Within DFT-r2SCAN, an O atom (bonded to 3 In; 2.81 Å from the defect) at an O vacancy holding one H (charge -1; as H on metal; the missing O was bonded to 3 In; nearest metals In at 1.8 Å, In at 2.2 Å, In at 2.2 Å, In at 2.9 Å and In at 3.6 Å) in non-crystalline In–Ga–Zn oxide with [In]:[Ga]:[Zn] = 10:1:1 (remark: such values missed their lab check; a learned potential made the glass; it may ionize in a larger cell; metals trap two of the electrons, and in HSE06 such forms are almost never as stable as charge +1) is found to have an oxygen-17 quadrupolar coupling C_Q of 6.04 MHz and an electric field gradient asymmetry parameter of 0.26.

Within HSE06 on r²SCAN geometries, an O atom (bonded to 2 In and 1 Ga at 1.92 to 2.15 Å) in amorphous In-Ga oxide (In:Ga = 1:2) (defect-free, quenched sample 7) (remark: such values missed their lab check; a learned potential made the glass) is found to have an oxygen-17 quadrupolar coupling C_Q of 4.33 MHz.